DFT results

Task: estimate the PBEsol result for Ca2AlSbO6 [#225].
Answer: Hill shear modulus 107.3 GPa, Hill-averaged Young's modulus 267.9 GPa, second-order elastic constant C11 324.8 GPa, second-order elastic constant C12 103.9 GPa and second-order elastic constant C44 105.2 GPa

Task: estimate the PET-OMAD-S (machine-learned potential) result for V5Ir [#65].
Answer: Hill shear modulus 78.54 GPa, Hill-averaged Young's modulus 209.8 GPa, VRH Poisson's ratio 0.336, polycrystalline longitudinal sound velocity 5.776 km s⁻¹, polycrystalline shear wave velocity 2.872 km s⁻¹ and Debye temperature (elastic) 408.2 K

Task: estimate the MACE-MPA-0 (machine-learned potential) result for NbAs2 [C2/m] (started as C2).
Answer: Hill shear modulus 75.57 GPa, Hill-averaged Young's modulus 192.4 GPa, energy relative to the C2/m phase 0.00 meV per atom, VRH Poisson's ratio 0.273, polycrystalline longitudinal sound velocity 5.705 km s⁻¹ and polycrystalline shear wave velocity 3.189 km s⁻¹

Q: What does MACE-MPA-0 (machine-learned potential) give for ordered In0.625Ga0.375Bi [#12]?
A: The Hill shear modulus is 10.40 GPa, the Hill-averaged Young's modulus is 28.95 GPa, the VRH Poisson's ratio is 0.392, the polycrystalline longitudinal sound velocity is 2.600 km s⁻¹, the polycrystalline shear wave velocity is 1.097 km s⁻¹ and the Debye temperature (elastic) is 119.5 K.

Q: What does PET-OMAD-S (machine-learned potential) give for PbSn2CdS4 [#10]?
A: The Hill shear modulus is 23.00 GPa, the Hill-averaged Young's modulus is 61.33 GPa, the VRH Poisson's ratio is 0.333, the polycrystalline longitudinal sound velocity is 3.868 km s⁻¹, the polycrystalline shear wave velocity is 1.935 km s⁻¹ and the Debye temperature (elastic) is 226.7 K.

Task: estimate the SevenNet-l3i5 (machine-learned potential) result for Ca2Sn4Se3S3 [P2/m].
Answer: Hill shear modulus 21.55 GPa, Hill-averaged Young's modulus 56.39 GPa, VRH Poisson's ratio 0.308, polycrystalline longitudinal sound velocity 4.082 km s⁻¹, polycrystalline shear wave velocity 2.149 km s⁻¹ and Debye temperature (elastic) 240.4 K

Q: What does WC give for Ag6O2ClBr [#65]?
A: The Hill shear modulus is 6.53 GPa, the Hill-averaged Young's modulus is 19.09 GPa, the VRH Poisson's ratio is 0.461, the polycrystalline longitudinal sound velocity is 3.477 km s⁻¹, the polycrystalline shear wave velocity is 0.935 km s⁻¹ and the Debye temperature (elastic) is 122.0 K.

Q: What does MACE-MPA-0 (machine-learned potential) give for TiMnIrPt [#47]?
A: The Hill shear modulus is 107.4 GPa, the Hill-averaged Young's modulus is 277.1 GPa, the VRH Poisson's ratio is 0.290, the polycrystalline longitudinal sound velocity is 5.116 km s⁻¹, the polycrystalline shear wave velocity is 2.784 km s⁻¹ and the Debye temperature (elastic) is 377.6 K.

Task: estimate the MACE-MPA-0 (machine-learned potential) result for MgCrGaO4 [#74] (remark: not the ground state).
Answer: Hill shear modulus 84.99 GPa, Hill-averaged Young's modulus 219.7 GPa, VRH Poisson's ratio 0.293, polycrystalline longitudinal sound velocity 7.830 km s⁻¹, polycrystalline shear wave velocity 4.239 km s⁻¹ and Debye temperature (elastic) 642.5 K

Task: estimate the Stillinger-Weber (force field) result for Cd2Hg6S5Te3 [#156].
Answer: Hill shear modulus 19.53 GPa, Hill-averaged Young's modulus 52.24 GPa, second-order elastic constant C11 76.85 GPa, second-order elastic constant C12 40.53 GPa, second-order elastic constant C13 39.16 GPa and second-order elastic constant C33 90.73 GPa

Q: What does PET-OMat-S (machine-learned potential) give for In3PAs2 [#119]?
A: The Hill shear modulus is 27.58 GPa, the Hill-averaged Young's modulus is 70.18 GPa, the second-order elastic constant C11 is 94.36 GPa, the second-order elastic constant C12 is 20.43 GPa, the second-order elastic constant C13 is 39.21 GPa and the second-order elastic constant C33 is 75.53 GPa.

Task: estimate the PET-OMat-S (machine-learned potential) result for Ti2Ag3 [#63].
Answer: Hill shear modulus 35.76 GPa, Hill-averaged Young's modulus 96.42 GPa, energy relative to the I4/mmm phase -36.00 meV per atom, VRH Poisson's ratio 0.348, polycrystalline longitudinal sound velocity 4.362 km s⁻¹ and polycrystalline shear wave velocity 2.105 km s⁻¹